First-principles data

With DFT-PBEsol, we obtain for randomly distributed O interstitials in iridium (Ir) in Fm3̄m, cubic (5.8 for every 100 atomic sites of the perfect crystal) a DOS at EF of 0.93 states/(eV atom).
Calculations on an N atom (in C7H11HfN; bonded to 2 C and Hf; accepting an H bond from O) of the adsorbed product of the step O-Hf(C5H5)(NMe2)2* + H → O-Hf(C5H5)(NMe2)* + HNMe2 (earlier: HfCp(NMe2)3 binds at O-H and loses NMe2 as HNMe2) on silanol-terminated SiO₂ (α-cristobalite, (101) face) with 4.9 single ≡Si–OH sites per nm² (adsorbed at a surface density of 0.61 × 10¹⁴ per cm²) with PBEsol ΔSCF on r2SCAN+rVV10 geometries (remark: not checked against measurements; the product may have lower forms) yield a N 1s BE shift with respect to N attached to 2 C and one Hf in the free CpHf(NMe2)3 molecule of -0.01 eV.
Calculations on B-La co-doped wurtzite AlN with 4.17% B and 4.17% La on the cation sites (cell and ions relaxed to zero stress, one Al₄₄B₂La₂N₄₈ SQS cell, single ferroelectric domain) with hybrid DFT (HSE06) (remark: not checked against measurements) yield a stiffness coefficient C11 of 369 GPa, a stiffness coefficient C12 of 140 GPa, a stiffness coefficient C13 of 113 GPa, a stiffness coefficient C33 of 364 GPa and a stiffness coefficient C44 of 109 GPa.
With ωB97M-V//r2SCAN+rVV10, we obtain for the reaction Co(OCH3)2* → Co vacancy + Co(OCH3)2(g) at a top Co atom (originally bonded to 5 Cl) on CoCl₂(101̄4) surface (surface area of 1.49 nm² per cell) (remark: not checked against measurements) an energy change on desorption of the etch product of 3.96 eV.
With transition-state theory on r2SCAN+rVV10, we obtain for the reaction Si-O + H2 → Si-H + H-O of one molecule with one Si-O bond in borophosphosilicate glass with a 3:2:14 molar ratio of boron to phosphorus to silicon (model composition Si₂₈B₆P₄O₇₅) (one site chosen for a low-lying TS, d(Si–O) = 1.6 Å, ∠Si–O–Si = 149°, 4 O on the attacked Si, 2 Si on the leaving O) (remark: not checked against measurements; the glass is a bond-switching model; other bonds change too; may be several orders of magnitude too high; a higher saddle may lie on the way; no tunnelling or back reaction) a log10 of the reaction rate constant k in s⁻¹ at 25 °C, starting from the molecular precursor state beside the bond of -14.4 and a log10 of the number of reactions per bond per second at 25 °C when equilibrated with the gas at 1 bar of -23.4.
Calculations on the aqueous cleavage of the Si-N bond of Si(NH2)(OH)2-NH2 (a cluster model of silicon nitride) by water (helped by H3PO4) (3 further explicit waters, etchant at 1 mol/L, associative path) with ωB97M-V/SMD//B3LYP-D4 (remark: this method missed its lab check; ωB97M-V's Si-N barriers are far below those from measured etch rates) yield an overall free-energy barrier ΔG‡ (25 °C, largest climb from the reactants or any earlier minimum) of 30.5 kJ/mol and a log10 k (Eyring, per bond, k in s⁻¹, 25 °C, 1 M etchant) of 7.5.
With r2SCAN+rVV10 with PBEsol's Born charges and ε∞, we obtain for the 8-formula-unit CaTiO₃ perovskite supercell with 6 Hf substituted for Ti (monodomain at 0 K and constant strain, one unstressed quasi-random configuration, SG P1, pseudocubic lattice parameters a ≤ b ≤ c) (remark: this method missed its lab check; the cell is polar, so this may be a frozen ferroelectric's response; r2SCAN+rVV10 overestimates undoped CaTiO3's permittivity) a mean static relative permittivity of 35.3, an εs along a of 47.3, a static permittivity in the b direction of 33.9 and a static dielectric tensor component εcc of 24.8.
With DFT (r2SCAN), we obtain for Hf vacancy in Hf2Si in I4/mcm (remark: this method missed its lab check on diffusion in compounds) an effective defect formation energy in the stoichiometric compound at 300 °C of 4.04 eV.
Calculations on a surface Ru atom (bonded to H and 9 Ru; level with the adsorbate-free surface's top heavy atom; one of 2 alike) beside reacted RuCp2 (split into C10H9Ru (on Ru) and H (on Ru)) on adsorbate-free Ru(0001) (adsorbed at a surface density of 0.99 × 10¹⁴ per cm²) with r2SCAN on r2SCAN+rVV10 geometries (remark: other products may be lower) yield a Bader effective charge of ruthenium in the ground state of 0.01 e and a final-state partial charge on Ru from Bader analysis, including the charge of the core hole of -0.28 e.
Calculations on the 3-cation-layer brookite TiO₂(001) slab in vacuum (pristine surface, indexed using lattice parameters 9.2, 5.4 and 5.1 Å) with PBEsol on r2SCAN+rVV10 geometries (remark: not checked against measurements; it may have no barrier to the lower form; these methods wrongly put other TiO2 phases below rutile; only metastable) yield an energy above the bulk P42/mnm rutile phase of 571.2 meV per cation.
With RPBE//rev-vdW-DF2, we obtain for the reaction AlBrCl2* → AlCl2* + Br* on Al-terminated Al3Ta(110) an activation barrier relative to the adsorbed reactant of 0.38 eV and an ETS relative to the gas-phase reactant of -1.09 eV.
With rev-vdW-DF2, we obtain for single Au atom on freestanding pristine monolayer NbS₂ in the 1H phase (transition-state structure for through-plane migration across the sheet) an energy cost of deforming the sheet of 4.65 eV.
With HSE06 on r2SCAN geometries, we obtain for an O vacancy holding one H (charge 0; as H on metal; the missing O was bonded to 1 In, 1 Ga and 1 Zn; nearest metals Zn at 1.4 Å, Ga at 2.0 Å, In at 3.0 Å, In at 3.2 Å and Ga at 3.3 Å) in a-InGaZnO₄ (cooling rate 270 K/ps) (remark: not checked against measurements; a learned potential made the glass; it may ionize in a larger cell; this form is never the stable one in HSE06) a second-moment width √M2 of the full In, Ga and H ESR hyperfine envelope of 373.0 mT, a second-moment width √M2 of the full In, Ga and H ESR hyperfine envelope omitting the nucleus with the largest share of M2 of 141.7 mT and a spin-density participation ratio normalised to a cell of about 170 atoms of 0.046.
Calculations on interstitial Pb in amorphous SiO₂ (charge: +1, configurational average over supercells) with DFT (r2SCAN) (remark: a learned potential made the glass) yield a Pb Bader charge, initial configuration of migration of 0.88 e, a net spin moment at the initial site of the migration path of 1 μ_B, a nearest-neighbor distance of Pb in the initial state of migration of 2.61 Å and a strain energy of the glass in the initial state of migration of 0.35 eV.
Calculations on an H atom (neighbours Ga at 1.66 Å (which has 3 O), In at 2.08 Å (5 O); nearest O at 2.67 and 2.81 Å) at an O vacancy holding one H (charge -1; as H on metal; the missing O was bonded to 1 In and 2 Ga; nearest metals Ga at 1.9 Å, Ga at 2.1 Å, In at 2.2 Å, In at 3.5 Å and Ga at 3.7 Å) in amorphous In-Ga oxide (In:Ga = 1:1) with DFT (r2SCAN) (remark: such values missed their lab check, which had only other elements; a learned potential made the glass; metals trap two of the electrons, and in HSE06 such forms are almost never as stable as charge +1) yield a C_Q (e²qQ/h) of ²H of 0.071 MHz and an asymmetry ηQ of the quadrupole coupling tensor of 0.12.
With optB88-vdW//r2SCAN+rVV10, we obtain for 1-hexene adsorbed on amorphous HfO2 with 6.7 OH per nm² (1.19 nm² cell) (remark: not checked against measurements; one patch of a glass that a learned potential made) a molecular E_ads, negative for exothermic adsorption of -0.96 eV.
With hybrid DFT (HSE06), we obtain for Al substituting for B in free-standing single-layer h-BN (remark: the conduction band edge is a weakly bound state; such values missed their lab check) a (-1/0) thermodynamic transition level below the conduction band edge of 0.98 eV.
Calculations on the gas-phase reaction TaF4(NEtMe) → TaF3(NEtMe) + F with a collision-limit estimate on r2SCAN-D4//PBE0-D3(BJ) (remark: not checked against measurements) yield a log10 of the upper limit to the high-pressure-limit rate constant (s⁻¹) at 200 °C of -48.0, a log10 of the upper limit to the high-pressure-limit rate constant (s⁻¹) at 300 °C of -36.7 and a log10 of the upper limit to the high-pressure-limit rate constant (s⁻¹) at 400 °C of -28.7.
Calculations on a Ga atom (bonded to 6 O; to 5 O without the defect; 3.19 Å from the defect) at interstitial H (charge -1; as a hydroxyl; nearest metals Ga at 2.3 Å, Ga at 2.5 Å, In at 2.7 Å, Ga at 2.9 Å and In at 3.1 Å) in a-In-Ga-O (cation ratio In:Ga = 1:2) with DFT (r2SCAN) (remark: such values missed their lab check; a learned potential made the glass; metals trap two of the electrons, and in HSE06 such forms are almost never as stable as charge +1) yield a NQCC C_Q for Ga-71 of 15.9 MHz and an asymmetry ηQ of the quadrupole coupling tensor of 0.41.
Calculations on an O atom (bonded to 2 In and 1 Ga; 3.06 Å from the defect) at an O vacancy holding one H (charge -1; as H on metal; the missing O was bonded to 2 In and 1 Ga; nearest metals Ga at 1.8 Å, In at 2.2 Å, In at 2.2 Å, Ga at 3.4 Å and In at 3.5 Å) in non-crystalline In–Ga–Zn oxide with [In]:[Ga]:[Zn] = 2:3:1 with LAK on r2SCAN geometries (remark: such values missed their lab check; a learned potential made the glass; it may ionize in a larger cell; metals trap two of the electrons, and in HSE06 such forms are almost never as stable as charge +1; includes a lasting rearrangement of the glass) yield a ¹⁷O C_Q of 3.59 MHz.
Calculations on a shorted capacitor of wurtzite Al0.67Sc0.33N (0001) on Pt(111) and under Al(111) (8 cation planes thick, ordered alloy with zigzag chains of the rarer cation, fcc Pt and fcc Al strained to fit the film, abrupt single-domain model, at the top electrode) with TASK on r2SCAN+rVV10 geometries (remark: the same calculation in r2SCAN+rVV10 missed its lab check; an electrode reconstructed; includes any change in the interface's bonding) yield an electron barrier with polarization pointing away from the electrode minus that with it pointing toward the electrode of -0.01 eV.
Calculations on Al(C2H5)2(acac) adsorbed on Al/Sc-terminated Al3Sc(111) (acac: acetylacetonate) with rev-vdW-DF2 (remark: this method missed its lab check) yield an adsorbate binding energy (negative = attractive) of -1.48 eV and a formation energy taking Al(s), CH₄(g), H₂O(g) and H₂(g) as the reference states of 4.76 eV.
With ωB97M-V//ωB97X-D3(BJ), we obtain for the gas-phase dissociative electron attachment e⁻ + Rh(MeCp)(CO) → Rh(MeCp)⁻ + CO (remark: not checked against measurements; a ground state's spin is unsure) a thermochemical threshold at 0 K of 1.28 eV.
With r2SCAN+rVV10, we obtain for the reaction Zr-O + HF → Zr-F + H-O of one molecule with one Zr-O bond in Zr₂Al₂O₇ (amorphous) (at one 2.38 Å bond picked as typical, with the attacked Zr bonded to 7 O, and the leaving O to 1 Al and 3 Zr at angles of 87°, 90° and 129° to the bond, before the molecule comes) (remark: a learned potential made the glass) a Bader charge on Zr at the site of attack of 2.66 e and an atoms-in-molecules (AIM) net charge of the leaving oxygen of -1.46 e.
With r2SCAN+rVV10, we obtain for the reaction O-H* + SiH2Cl2 → O-SiH2Cl* + HCl (first ligand exchange) on Si(100)-(2×1):OH,H (1 OH + 1 H per dimer, all OH on one side of the row) (in-plane supercell area of 1.18 nm²) a change in the slab's outward dipole per supercell on going from the initial surface to the saddle point of -0.51 e Å, a Hirshfeld charge on the reacting O atom in the transition state of -0.18 e, a Hirshfeld charge on the reacting H atom in the transition state of 0.13 e, a Hirshfeld charge on the reacting Si atom in the transition state of 0.36 e, a Hirshfeld charge on the reacting Cl atom in the transition state of -0.19 e and an outward dipole of the supercell after the reaction and removal of any gaseous by-product, minus that of the pre-reaction surface of -0.04 e Å.
Calculations on an O atom (neighbours Ga at 1.97 Å (which has 5 O), Zn at 2.06 Å (5 O), In at 2.11 Å (5 O), In at 2.24 Å (6 O); 2.59 Å from the defect) at an O vacancy (charge 0; the missing O was bonded to 3 In and 1 Zn; nearest metals In at 1.5 Å, Zn at 1.8 Å, In at 2.3 Å, In at 2.9 Å and Zn at 3.3 Å) in amorphous In-Ga-Zn oxide (In:Ga:Zn = 5:1:6) with r2SCAN with half a core hole (remark: such values missed their lab check; a learned potential made the glass) yield an O K-edge XANES onset shift (same atom, with defect minus without) of -0.52 eV and an O K-edge NEXAFS centroid shift referenced to the same atom without the defect of -0.27 eV.
Calculations on a Ga atom (bonded to 4 O; 2.62 Å from the defect) at interstitial H (charge -1; as a hydroxyl; nearest metals Zn at 2.3 Å, Zn at 2.4 Å, Ga at 2.6 Å, Ga at 2.6 Å and Ga at 2.9 Å) in amorphous Ga-Zn oxide (Ga:Zn = 1:2) with DFT (r2SCAN) (remark: not checked against measurements; a learned potential made the glass; metals trap two of the electrons, and in HSE06 such forms are almost never as stable as charge +1; without the cell's charged background, about 0.2 eV higher per unit of positive charge; with the core hole its sign may differ) yield an initial-state Ga 1s core-level binding energy shift relative to the Ga average in the defect-free film of -0.17 eV and an initial-state Ga 1s core-level binding energy shift relative to the same atom in the defect-free structure of -0.25 eV.
Calculations on layered hexagonal (held flat) GaN with Sc on 8.33% of the cation sites (clamped to the wurtzite phase's (0001) plane at -2% biaxial strain, one quasi-random Ga44Sc4N48 cell) with DFT (r2SCAN) (remark: not checked against measurements) yield a cell length a of 3.148 Å and a c of 5.597 Å.
With PBE0-D3(BJ)//ωB97X-D3(BJ), we obtain for gaseous MeCHO (name: acetaldehyde) an ionisation energy (vertical) of 10.07 eV and a first adiabatic ionization energy of 9.96 eV.
With r2SCAN-D4//ωB97X-D3(BJ), we obtain for the gas-phase dissociative electron attachment e⁻ + Si(iBu)F2 → Si(iBu)F + F⁻ (remark: not checked against measurements) a thermochemical threshold at 0 K of 2.18 eV.
With r2SCAN+rVV10//rev-vdW-DF2, we obtain for CH2NCH adsorbed on Si-terminated NiSi2(111) (remark: the same calculation in rev-vdW-DF2 missed its lab check; the surface itself rearranges) a formation energy w.r.t. CH₄(g) + NH₃(g) + H₂(g) of 3.34 eV.
With HISS, we obtain for extra H atom at an interstitial site near the amorphous HfO₂/amorphous In₂O₃ interface (d = 6.8 Å from interface 2 into a-In₂O₃, bonding: 1 O (q = +1), 2 In (q = -1)) (remark: one site in one model; a metastable level in HSE06; not converged with the cell's size; its depth differs with its charge; the same calculation in HSE06 missed its lab check) a 0/-1 trap level above the valence band edge of amorphous In₂O₃ of 2.43 eV.